First-principles data

cubic barium metastannate | GW (G0W0@PBEsol) | theoretical VBM–CBM gap 1.38 eV; vs expt.: band gap 3.1 eV (perovskite)